Sr(VO)2(PO4)2 in Fdd2 | r²SCAN+U | electron effective mass along the a axis 1.3 m₀ | me* along c 3.4 m₀